Formula, Symmetry, Theory, Y 4d contribution to N(EF) in states per eV per Y atom, Pt 5d contribution to N(EF) in states per eV per Pt atom, Zn 3d contribution to N(EF) in states per eV per Zn atom
YPtZn11, C2/m, r2SCAN, 1.06, 0.30, 0.009